DFT results

With r2SCAN, we obtain for molecular N2 at an interstitial site in a-InGaZnO4 with a reduced density of 5.53 g/cm³ (charge 0, as an N2 molecule, with N bonded to no metal, and N bonded to no metal) (remark: a learned potential made the glass) a N-N bond length of 1.096 Å, a highest harmonic wavenumber of the defect's atoms, with the host held of 2365 cm-1 and a mean Bader charge of that N of -0.04 e.